Simulation summary

When CrThS3 [P21/m] (ion: Li, by: interstitial) is calculated with the learned potential PET-OMat (on structures that it relaxed and DFT didn't), the migration barrier for interstitial Li, by a learned potential is 0.77 eV and the migration barrier for interstitial Li in all three directions, by a learned potential is 2.54 eV.